* monoclinic Cu₂HgSiSeTe₃ (space group Cm, #8): BEEF-vdW ΔE_f -0.11 eV per atom
* rhombohedral CdB₂GeO₆ (space group R3̄, #148): G0W0+BSE n(589 nm) with excitonic effects 1.888
* trigonal SnSi₅ (space group P3m1, #156), constrained to the GeSi₅ lattice: DFT-LDA theoretical bandgap 0.00 eV
* trigonal CdHgZn₂Te₄ (space group P3m1, #156): TASK theoretical minimum direct band gap 1.292 eV
* Ge4SSe2Te (space group R3m): r2SCAN meta-GGA harmonic mean of the directional hole effective masses 0.433 m_0
* tetragonal CaEu₅Zn₄Ga₂ (space group I4/mmm, #139): r2SCAN meta-GGA net magnetization 2.96 μ_B/atom
* SrCuTeF (space group P4/nmm), -2.4% uniaxial strain along [100]: r2SCANh theoretical minimum direct band gap 2.462 eV
* Sr4Br7Cl (space group P-43m): r2SCAN meta-GGA volume per atom 33.2 Å3/atom
* Rb2Zn2AsSb (space group P-6m2): GAM incompressibility 22 GPa
* tetragonal BeZn₃Te₄ (space group P4̄m2, #115): GW (G₀W₀@r2SCAN) theoretical bandgap 2.88 eV
* Cu3WAs2 (space group P-4m2): HSE06 hybrid DFT (remark: without LO-TO splitting) top zone-centre optical mode 249 cm⁻¹
* tetragonal La₂Rh₄FeNiB₂ (space group I4/mmm, #139): GGA-PBEsol N(E) within ~0.2 eV of E_F 0.521 states/eV per atom, spin polarization ratio near the Fermi energy -82.35 %, G_Hill 63.74 GPa, aggregate Young's modulus Y (VRH) 170.0 GPa, stiffness matrix element C11 255.7 GPa, stiffness matrix element C12 153.5 GPa
* trigonal Zr₃C₂ (space group P3̄m1, #164), (112̄0) plane strained biaxially by +1.5%: r2SCAN meta-GGA out-of-plane strain normal to (112̄0) -0.690 %
* trigonal InAl₃SbAs₃ (space group P3m1, #156): DFT-LDA ΔE_f -0.30 eV per atom
* TiIrCu (space group Cmcm): r2SCAN meta-GGA lowest zone-centre optic mode frequency (negative when imaginary) 18.75 cm⁻¹
* monoclinic YAgS₂ (space group P2/m, #10): r2SCAN meta-GGA harmonic mean of the directional hole effective masses 0.445 m_0